Formula & System & Theory & Remark & Result \\
\hline
clean Ru(0001) & reaction Hf(NO3)4 → HfN4O12* (with its ring open) at a full inhibitor layer of (dimethylamino)trimethylsilane (bound by SiMe3(NMe2) → SiC5H14N* + ½ H2; 1.9 per nm²), 1.57 nm² cell, gas at 10 Pa & transition-state theory on optB88-vdW//r²SCAN+rVV10 & not checked against measurements; from a constrained structure, not a true saddle; other bonds change too; the inhibitors move aside, over an unknown barrier; the rate leaves out the wait in a deeper state, so may be far too fast; the top may be a constrained point on the way into the layer; with estimated vibrations & log10 of the rate constant of the reverse reaction in s⁻¹ at 250 °C -19.7; log10 of the fraction of impinging molecules that react at 250 °C 0.0 \\
amorphous SiO2 surface with an OH density of 4.1 nm⁻² & reaction [C2F3O2]* + Hf(NMe2)4 → NMe2* + [C2F3O2]Hf(NMe2)3 (Hf(NMe2)4 = tetrakis(dimethylamido)hafnium) at a full inhibitor layer of CF3COOH (bound by CF3COOH + OH* → C2O2F3* + H2O; 3.4 per nm²), 1.45 nm² cell, gas at 10 Pa & transition-state theory on HSE06-D3(BJ)//r²SCAN+rVV10 & not checked against measurements; a higher saddle may lie on the way; from a constrained structure, not a true saddle; one patch of a glass that a learned potential made; the by-product is still bonded; the slab has a lower form; with estimated vibrations & log10 of the rate constant of the reverse reaction in s⁻¹ at 250 °C 8.3 \\
non-crystalline Si3N4 with 4.3 surface NH2 and 4.3 surface NH per square nanometer & reaction N-H* + Mo(NMe2)4 → N-Mo(NMe2)3* + HNMe2 (Mo(NMe2)4 = tetrakis(dimethylamido)molybdenum) at a full inhibitor layer of acetic acid (bound by AcOH + NH2* → C2H3O2* + NH3; 4.3 per nm²), 1.16 nm² cell, gas at 10 Pa & transition-state theory on rev-vdW-DF2//r²SCAN+rVV10 & not checked against measurements; its edge-sharing tetrahedra may be unusually reactive; its electronic state is in doubt; one patch of a glass that a learned potential made; the slab has a lower form; with estimated vibrations & log10 of the rate constant of the reverse reaction in s⁻¹ at 250 °C 10.1 \\
clean Mo(110) & reaction C4H10O3P* → C4H10O2P* + O* at a full inhibitor layer of butylphosphonic acid (bound by BuPO3H2 → PC4H10O3* + ½ H2; 5.9 per nm²), 1.54 nm² cell & transition-state theory on r²SCAN+rVV10 & this method missed its lab check on layers' densities and losses; a structure isn't fully relaxed; other bonds change too; the products may lie far above their lowest places & log10 of the rate constant of the reverse reaction in s⁻¹ at 250 °C -2.2 \\